Calculated properties

Compound  Space group  Case  Method  Remark  Electron effective mass [electron masses]
Ga2AlN3  P-3m1  at 8 GPa  GLLB-SC  -  0.32
GeBi3SbS7  P3m1  -3% biaxial strain in the (0001) plane  DFT (PBE)  -  0.23
CsAu  Pm3̄m  uniaxial strain ε = -0.75% along [111]  DFT (PBE)  -  0.27
HfWO₅  I4mm  same cell size and shape as TiWO₅  DFT (PBE)  -  0.44
BaH2  Pnma  -  DFT (PBEsol)  -  0.58
In₅Al₃P₄As₄  Cm  -  DFT (r2SCAN)  -  0.10
CdMn₂ZnTe₄  R3m  uniaxial strain ε = -0.8% along [112̄0]  PW91  doubtful  0.82
WSeS  P3̄m1  -  GFN1-xTB (tight binding)  -  0.56
Na₂PtO₂  Immm  +2.4% biaxial strain in (001), no Poisson relaxation  DFT-LDA  -  0.89
W₃MoSe₈  Imm2  -1.5% isotropic strain within the (010) plane  PBE+D3(BJ)  doubtful  0.43
monoclinic GaAlO₃  C2/m  -  AM05  -  0.31
B4N3P  Imm2  -  GFN1-xTB (tight binding)  doubtful  0.74
YPbSbI₂  P6̄m2  -  optB88-vdW  -  0.29
YSc₂InN₄  I4/mmm  +4.5% [110]/[001] shear strain  r2SCAN+rVV10  -  0.35
hexagonal GeO₂  -  -  DFT (PBEsol)  -  0.40
Mg₄ZnCdO₆  Pm  -0.5% isotropic strain within the (001) plane  DFT (PBEsol)  -  0.28